Simulation summary

Compound; Symmetry; Method; Remark; Result
Rb2PdTe3O12; R-3m, No. 166; r2SCAN meta-GGA; -; "theoretical least direct gap 1.72 eV; theoretical band gap with spin-orbit coupling 1.63 eV"
Cs3K2HgF9; P-3m1, No. 164; HSE06 hybrid DFT; -; "theoretical least direct gap 1.13 eV; theoretical band gap with spin-orbit coupling 1.09 eV"
Tl3NpSb2Te6; C2/m; HSE06 hybrid DFT; -; theoretical least direct gap 1.13 eV
Ca2ZrSnO6; R3, No. 146; HSE06 hybrid DFT; -; "theoretical least direct gap 6.01 eV; theoretical band gap with spin-orbit coupling 5.99 eV; theoretical least direct gap with spin-orbit coupling 6.02 eV"
C13H11N3OS; P-1, No. 2; HSE06 hybrid DFT; -; "theoretical least direct gap 3.79 eV; theoretical band gap with spin-orbit coupling 3.73 eV"
(NH4)2VOF4·H2O; P21/c, No. 14; HSE06 hybrid DFT; -; theoretical least direct gap 4.46 eV
C3H4N2OS; P21/c; HSE06 hybrid DFT; -; "theoretical least direct gap 4.95 eV; theoretical band gap with spin-orbit coupling 4.85 eV"
Cs3PuCl7; Cm, No. 8; r2SCAN+rVV10; -; "theoretical least direct gap 1.13 eV; theoretical band gap with spin-orbit coupling 1.19 eV"
Yb4OCl6; P63mc, No. 186; HSE06 hybrid DFT; -; "theoretical least direct gap 3.04 eV; theoretical band gap with spin-orbit coupling 2.41 eV; theoretical least direct gap with spin-orbit coupling 2.41 eV"
CrSnF4; C2/c, No. 15; HSE06 hybrid DFT; -; "theoretical least direct gap 3.25 eV; theoretical band gap with spin-orbit coupling 2.96 eV"
Ni2(SO4)3; R-3, No. 148; HSE06 hybrid DFT; -; theoretical least direct gap 1.03 eV
Cs2Ba2PuO6; C2/m; r2SCAN meta-GGA; -; "theoretical least direct gap 0.99 eV; theoretical band gap with spin-orbit coupling 0.85 eV"
BaLa2H8; Immm, No. 71; HSE06 hybrid DFT; -; "theoretical least direct gap 2.94 eV; theoretical band gap with spin-orbit coupling 2.34 eV"
KHgPd2F8; P-1, No. 2; HSE06 hybrid DFT; -; theoretical least direct gap 0.39 eV
RbKThCl6; P-31c, No. 163; HSE06 hybrid DFT; -; "theoretical least direct gap 6.74 eV; theoretical band gap with spin-orbit coupling 6.70 eV; theoretical least direct gap with spin-orbit coupling 6.70 eV"
InZrF5; P21/c; r2SCAN meta-GGA; -; theoretical least direct gap 3.64 eV
C6H4Cl2CoN2; Pnma, No. 62; HSE06 hybrid DFT; -; theoretical least direct gap 3.85 eV
BaCrF7; P21/c; HSE06 hybrid DFT; -; theoretical least direct gap 0.23 eV
(O2)Sb(Cl2)F6; P-1, No. 2; HSE06 hybrid DFT; -; "theoretical least direct gap 2.10 eV; theoretical band gap with spin-orbit coupling 2.09 eV"
CsBrF2; R-3m, No. 166; HSE06 hybrid DFT; -; "theoretical least direct gap 5.01 eV; theoretical band gap with spin-orbit coupling 4.77 eV; theoretical least direct gap with spin-orbit coupling 4.86 eV"
FeAs2O4; P42/mbc; r2SCAN+U; -; theoretical least direct gap 2.32 eV
Ba3Bi2Se6; C2/m, No. 12; HSE06 hybrid DFT; -; "theoretical least direct gap 1.27 eV; theoretical band gap with spin-orbit coupling 0.87 eV; theoretical least direct gap with spin-orbit coupling 0.91 eV"
MgAs2Te4; R-3m, No. 166; HSE06 hybrid DFT; -; "theoretical least direct gap 1.12 eV; theoretical band gap with spin-orbit coupling 0.91 eV; theoretical least direct gap with spin-orbit coupling 0.93 eV"
double antiperovskite Na6OSI2; -; HSE06 hybrid DFT; -; "theoretical least direct gap 3.46 eV; theoretical band gap with spin-orbit coupling 3.38 eV; theoretical least direct gap with spin-orbit coupling 3.38 eV"
Cs3Bi3SnS8; R-3m; HSE06 hybrid DFT; -; "theoretical least direct gap 2.36 eV; theoretical band gap with spin-orbit coupling 1.68 eV; theoretical least direct gap with spin-orbit coupling 2.15 eV"
Rb2HoYS4; P2/m, No. 10; HSE06 hybrid DFT; 4f levels left out; theoretical least direct gap 3.23 eV
Na2SbB3O8; P21/c, No. 14; HSE06 hybrid DFT; -; "theoretical least direct gap 5.85 eV; theoretical band gap with spin-orbit coupling 5.85 eV; theoretical least direct gap with spin-orbit coupling 5.85 eV"
Gd3Bi5O12; I-43m, No. 217; HSE06 hybrid DFT; -; "theoretical least direct gap 3.86 eV; theoretical band gap with spin-orbit coupling 3.76 eV"
Fe2NbV3(PO4)6; P1; HSE06 hybrid DFT; -; theoretical least direct gap 2.59 eV
Cs2InCmI6; Fm-3m, No. 225; HSE06 hybrid DFT; -; "theoretical least direct gap 2.61 eV; theoretical band gap with spin-orbit coupling 2.38 eV"
Ba3PN; P63/mmc; HSE06 hybrid DFT; -; "theoretical least direct gap 1.49 eV; theoretical band gap with spin-orbit coupling 1.48 eV"
LiBS3; Pnma, No. 62; HSE06 hybrid DFT; -; "theoretical least direct gap 2.49 eV; theoretical band gap with spin-orbit coupling 2.35 eV"